First-principles data

Compound & Case & Method & Remark & ⁷¹Ga quadrupolar coupling constant C_Q [MHz] \\
\hline
amorphous InGaZnO$_4$ with a low mass density of 4.75 g cm⁻³ & Ga atom (bonded to 4 O; 3.95 Å from the defect) at an O vacancy holding one H (charge -1; as H on metal; the missing O was bonded to 3 In; nearest metals In at 2.0 Å, In at 2.2 Å, In at 2.3 Å, Ga at 3.2 Å and Zn at 3.6 Å) & HSE06 on r2SCAN geometries & such values missed their lab check; a learned potential made the glass; it may ionize in a larger cell; metals trap two of the electrons, and in HSE06 such forms are almost never as stable as charge +1 & -8.3 \\